triclinic Mo2Se3Te (space group P-1) (P-1 ordering, 46% unlike pairs) was studied in rVV10, where its heat of formation equals -0.4 eV per atom.
Within MACE-MPA-0 (machine-learned potential), orthorhombic Mn3FeHg2Al2 (space group Fmmm) is found to have a heat of formation of 0.1 eV per atom.